Simulation summary

| crystal | symmetry | case | theory | remark | result |
|---|---|---|---|---|---|
| InGaZnO4 | P2/m | Ga on Zn's site next to a vacancy of In, Ga and Zn ordered in rows, charge -2, on the In site with 6 O at 2.15 to 2.21 Å | r2SCAN meta-GGA | - | Bader charge of O (one atom 1.2 Å from the defect's centre) -1.28 e; Bader charge of Ga (one atom 1.8 Å from the defect's centre) 1.91 e; Bader charge of O (one atom 2.0 Å from the defect's centre) -1.30 e; Bader charge of O (mean over 2 atoms 2.8 Å from the defect's centre) -1.28 e; Bader charge of In (one atom 2.9 Å from the defect's centre) 1.94 e; Bader charge of O (mean over 2 atoms 3.1 Å from the defect's centre) -1.31 e |
| amorphous oxide with a metal composition of In:Ga:Zn = 4:2:3 | - | In atom (neighbours O at 2.15, 2.17 and 2.18 Å; H at 1.96 Å; nearest metal In at 2.99 Å; 1.79 Å from the defect) with the most spin in its sphere at an O vacancy holding one H (charge 0; as H on metal; the missing O was bonded to 2 In and 1 Zn; nearest metals In at 1.8 Å, Zn at 2.0 Å, In at 2.2 Å, In at 3.5 Å and Ga at 3.5 Å) | r2SCAN meta-GGA | not checked against measurements; a learned potential made the glass; it may ionize in a larger cell; this method's Ga and In couplings were 30 to 70% too small in two measured radicals; the isotropic part lacks core polarization; this form is never the stable one in HSE06 | isotropic ¹¹⁵In hyperfine coupling 2390 MHz; principal ¹¹⁵In hyperfine value (smallest in size) 2317 MHz; principal ¹¹⁵In hyperfine value (middle in size) 2328 MHz; principal ¹¹⁵In hyperfine value (largest in size) 2524 MHz |
| the aqueous cleavage of the Si-Si bond of Si(OH)F-Si on an edge of a ten-atom cage cut from silicon and capped with H, as on a (100) face (a cluster model of silicon) by OH⁻ | - | 3 further explicit waters, etchant at 1 mol/L, associative path | ωB97M-V/C-PCM//B3LYP-D4 | this method missed its lab check | Gibbs energy of the product complex relative to the separated reactants (25 °C) -118.4 kJ/mol |
| SiClN(CH3)2 adsorbate on Mo3Si(110), Si-terminated | - | - | rev-vdW-DF2 | this method missed its lab check | formation energy (against CH4(g), NH3(g), SiH4(g), HCl(g) and H2(g)) -0.86 eV |
| OH/H-terminated Ge(100)-(2×1) (one of each per dimer, all OH on the same side of the dimer row) | - | band of the antisymmetric C-H stretch of CH3 bonded to N (the lower in wavenumber of 2 such; 9 modes per cell) at the reacting site after the step O-H* + Hf(NMe2)4 → O-Hf(NMe2)3* + HNMe2, slab model with a cell area of 1.3 nm² | r2SCAN+rVV10 | the product may have lower forms | harmonic wavenumber (intensity-weighted mean) 2991 cm-1; anharmonic wavenumber (Morse estimate) 2856 cm-1; harmonic wavenumber with D in place of H 2214 cm-1 |
| W-doped nonpolar orthorhombic HfO2 (Pbcn) with 6.25% W and 3.12% compensating vacancies, both as fractions of the cation sites | - | fully relaxed, single Hf29W2O64 SQS | r2SCAN+rVV10 | not checked against measurements | energy relative to the polar Pca21 phase 44.4 meV per formula unit |
| gas-phase dissociation SiMe3(OPh)⁺ → SiMe2(OPh) + CH3⁺ | - | - | ωB97M-V//ωB97X-D3(BJ) | not checked against measurements | dissociation energy at 0 K 5.97 eV |
| clean W(110) | - | reaction C3H9Si* + H2O → C3H10Si + OH* at a full inhibitor layer of chlorotrimethylsilane (bound by SiMe3Cl → SiC3H9* + Cl*; 2.0 per nm²), A = 1.48 nm², P = 10 Pa | transition-state theory on optB88-vdW//r2SCAN+rVV10 | r2SCAN+rVV10 missed its lab check on layers' densities and losses; the products lie above the transition state | log10 of the reaction probability per collision (250 °C) -1.7 |
| amorphous Si3N4 with 4.3 NH2 and 4.3 NH per nm² | - | tetrakis(dimethylamido)zirconium adsorbed, 1.16 nm² cell | r2SCAN+rVV10 | one patch of a glass that a learned potential made; the slab has a lower form | shortest distance from the molecule's Zr to the surface's N 2.59 Å; shortest distance from the molecule's N to the surface's H 2.09 Å; net Bader charge of the adsorbed molecule 0.00 e |
| bare rutile SnO2(110) | - | ordered monolayer of the thiol C18H38S (R-SH → RS* + H*, R = octadecyl, H* on a surface anion), coverage 4.66 molecules nm⁻², 2 per surface cell | optB88-vdW on rev-vdW-DF2 geometries | this kind of calculation missed its lab check; sensitive to the slab's thickness; such changes were mostly too negative; the slab's gap closes, so charge may pass between its sides | change in work function on coating (the step in the vacuum level, with no band bending) -2.40 eV |
| perovskite CaTiO3 with 1 Ca replaced by Mg in a supercell of 8 formula units | - | stress-free, space group Pm, pseudocubic axes a ≤ b ≤ c | r2SCAN+rVV10 | not checked against measurements; includes local shifts around the defects | mean polar displacement of Ti along a 0.001 Å; mean polar displacement of Ti along b 0.000 Å; mean polar displacement of Ti along c 0.078 Å |
| amorphous Ru70Ta30 with one Ru atom replaced by Ti | - | sample mean, one value per site | r2SCAN meta-GGA | not checked against measurements; a learned potential made the glass | substitution energy (against bulk Ti and bulk Ru) -0.65 eV |
| bare (001) face of TiSi2 in the C54 structure (Strukturbericht notation) | - | inhibitor layer of 3-hexyne (bound by hexyne → C6H9* + H*), 1.57 nm² periodic slab model | r2SCAN+rVV10 | this method missed its lab check on layers' densities and losses; the slab has a lower form | saturation coverage (until sites run out or further molecules gain over 1.9 eV less than the first) 2.6 molecules per nm² |
| gas-phase electron-impact dissociative ionization e + Si(CF3)Cl → SiCl⁺ + CF3 + 2e | - | - | CCSD(T)//ωB97X-D3(BJ) | not checked against measurements | thermochemical threshold energy at 0 K 10.24 eV |
| an isolated pair of neutral Ar and Pt atoms | - | lowest electronic state found, relative to the separate atoms | scalar-relativistic r2SCAN | not checked against measurements; lacks spin-orbit coupling, which matters here | interaction energy (1 Å apart) 141.5 eV; interaction energy (1.1 Å apart) 89.24 eV; interaction energy (1.2 Å apart) 56.84 eV; interaction energy (1.3 Å apart) 36.14 eV; interaction energy (1.4 Å apart) 22.70 eV; interaction energy (1.5 Å apart) 13.97 eV |
| InNbS2 | P-6m2 | - | PBEsol + Boltzmann transport with electron-phonon scattering | the same calculation in r2SCAN missed its lab check on Hall coefficients for a constant mean free path | ordinary weak-field Hall coefficient at 295 K (negative if electron-like) (field along a) 11.3 ×10⁻¹⁰ m³/C; ordinary weak-field Hall coefficient at 295 K (negative if electron-like) (field along c) 9.26 ×10⁻¹⁰ m³/C; ordinary weak-field Hall coefficient at 295 K (negative if electron-like) (averaged over directions) 10.6 ×10⁻¹⁰ m³/C; phonon-limited Hall mobility at 295 K (from the means over directions) 20 cm²/(V s) |
| zinc-blende GaAs | F-43m | Ga_As, charge -1, spin 1/2, about C3v symmetry, nucleus: As with 4 Ga at 2.45 to 2.46 Å, 8.09 Å from the atom with the most spin, mean of 3 alike | HSE06 hybrid DFT | the isotropic part lacks core polarization; in a test radical the isotropic part was over 25% off the all-electron value | principal ⁷⁵As hyperfine value (smallest in size) 7.25 MHz; principal ⁷⁵As hyperfine value (middle in size) 7.74 MHz; principal ⁷⁵As hyperfine value (largest in size) 24.8 MHz |
| formation of cyclo[CH2CH2CH2CH2CH2CH]* and H* from cyclo[CH2CH2CH2CH2CH2CH2]* on the Rh(211) facet | - | - | optB88-vdW//rev-vdW-DF2 | not checked against measurements | reaction energy (each species adsorbed separately) -0.08 eV |
| splitting of adsorbed H2 into 2 adsorbed hydrogen atoms on the molybdenum (110) surface carrying 2.3 cyclopentadienyl groups per square nanometer | - | periodic surface cell of 1.75 square nanometres | optB88-vdW//rev-vdW-DF2 | not checked against measurements; an adsorbed state may be short-lived | reaction energy (each species adsorbed separately) -0.90 eV |
| Ir | Fm-3m | Sc substituting for Ir at an intrinsic stacking fault (ISF) on (111) | r2SCAN meta-GGA | not checked against measurements | segregation energy (on the site nearest the fault plane, negative if bound) -0.394 eV |
| gas-phase electron-impact dissociative ionization e + CrO2Cl(NH2) → CrOCl(NH2)⁺ + O + 2e | - | - | r2SCAN-D4//ωB97X-D3(BJ) | not checked against measurements; the double hybrid and the other functionals disagree | thermochemical threshold energy at 0 K 13.94 eV |
| gas-phase dissociation CH2=CMeCOOMe⁻ → CH3C(CH2)C(O)OCH2⁻ + H | - | parent molecule: methyl methacrylate | ωB97M-V//ωB97X-D3(BJ) | not checked against measurements; the ion is at best metastable | dissociation energy at 0 K 3.44 eV |
| the gas-phase reaction NiCl2(PMe3)2 → NiCl2(PMe3) + PMe3 | - | - | PBE0-D3(BJ) | this method missed its lab check; a ground state's spin is unsure | bond dissociation enthalpy at 298 K 131.7 kJ/mol; reaction entropy at 298 K and 1 bar 214 J/(mol K) |
| the reaction cymene* → cyclo[C(C(CH3)2)CHCHC(CH3)CHCH]* + H* on Ru(0001) | - | cymene: p-cymene | r2SCAN+rVV10//rev-vdW-DF2 | not checked against measurements | reaction energy (each species adsorbed separately) -0.73 eV |